DFT results

Compound, Symmetry, Case, Theory, Remark, Result
"Al₀.₆₇Sc₀.₃₃N:La (16.7 cat%), layered hexagonal structure with the layers fixed flat", -, "stress-free, one quasi-random Al24Sc16La8N48 cell", PBEsol, not checked against measurements, total energy relative to the wurtzite structure 115.0 meV per formula unit
splitting of surface-bound Si₂H₆ into 2 surface-bound SiH₃ fragments on iridium(111) with a pre-existing silicon coverage of 7.8 atoms per nm², -, 1.03 nm² cell, rev-vdW-DF2, not checked against measurements, ΔrE for separately adsorbed species -1.28 eV
"single Ga interstitial in amorphous SiOₓ, x = 1.5", -, "charge +3, Fermi level at mid-gap, mean over cells' lowest sites", r2SCAN+rVV10 on r2SCAN geometries, not checked against measurements; the glass is a bond-switching model; charge or spin leaves the guest in some cells, solution energy with bulk gallium as the reference state 6.77 eV; dissolution energy with respect to a free Ga atom 3.74 eV
polar dissociation of an isolated SbHBr₂ molecule to SbHBr⁺ and Br⁻ by electron impact, -, -, B2GP-PLYP-D3(BJ)//ωB97X-D3(BJ), not checked against measurements, thermochemical threshold at 0 K 7.76 eV
(2×1)-O/W(110) with 1/2 ML of O at 3-fold sites, -, "reaction HfCl4 → HfCl3* + Cl* (dissociative adsorption), 1.13 nm² cell", r2SCAN+rVV10, this method missed its lab check on barriers, "activation barrier relative to the adsorbed state 0.02 eV; energy of the transition state above the separated reactants -2.16 eV; ΔE‡_rev 0.19 eV; overall reaction barrier, maximum energy rise from any state to a subsequent state 0.02 eV"
Cl on O's site in amorphous In-Ga oxide (In:Ga = 2:1), -, "at an O site originally bonded to In at 2.08 Å, In at 2.14 Å, In at 2.15 Å, In at 2.40 Å, Fermi level at the conduction band minimum, against ½Cl2 and ½O2", r²SCAN, a learned potential made the glass; not checked against measurements; one site in one model, charged-state formation energy (q = +1) 2.00 eV
gallium arsenide, -, substitutional C on the As site, HSE06, not checked against measurements, highest stable defect charge state 0.00 e; lowest thermodynamically stable charge state -1 e
ordered Hf₀.₅Zr₀.₅O₂, Pc, "substitutional Ga on the Hf site, polar orthorhombic phase, Hf and Zr in alternate (001) planes, charge -2, spin 1/2, about C1 symmetry, nucleus: Zr with 7 O at 2.01 to 2.29 Å, 3.46 Å from the atom with the most spin", PBEsol on HSE06 geometries, this charge is never the stable one, quadrupole interaction constant eQV_zz/h for zirconium-91 -24.0 MHz; net spin within the atom's Voronoi cell 0.008 electrons
S⁺ + Sn + 2e⁻ channel in the electron ionization of gas-phase SnS, -, -, CCSD(T)//ωB97X-D3(BJ), not checked against measurements; an atom's spin-orbit lowering may be too small, thermochemical threshold at 0 K 15.06 eV
the aqueous cleavage of the Si-O bond of Si(OH)3-OAl(OH)3⁻ (a cluster model of a silicate of Al) by F⁻, -, "3 further explicit waters, etchant at 1 mol/L, an alternative to the lowest path found, associative path", LC-ωPBE-D3(BJ)/SMD//B3LYP-D4, "this method missed its lab check; continuum solvation is poor at so high a charge; the metal has fewer neighbors than in many solids, so may react far more easily than its film; the metal may hold too few waters; forms with a further bridge, which can be much lower, were left out", "ΔG‡(25 °C, largest rise from reactants or any earlier minimum) 110.4 kJ/mol"
Zr₂Al₂O₇ in the amorphous state, -, "reaction Al-O + NH3 → Al-NH2 + H-O of one molecule with one Al-O bond, at the bond with the lowest transition state found", PBE0-D3(BJ) on r2SCAN+rVV10 geometries, "barely checked against measurements; a learned potential made the glass; probably about 0.2 eV too low, to judge by coupled cluster on molecules; the search is unsure in glasses with a metal; the attacked bond doesn't fully break", transition-state energy above the molecule's lowest state beside the bond 1.29 eV
thallium-doped R3m InGaZnO₄ with a dopant concentration of 3.1×10²¹ cm⁻³ (25% of the indium sites), -, "crystal with Ga and Zn in separate layers, periodic array of neutral dopants, at the undoped r2SCAN lattice, no spin-orbit coupling", TASK on r2SCAN geometries, the same calculation in HSE06 missed its lab check, computed doped-minus-undoped band gap difference using the host-like band edges -0.427 eV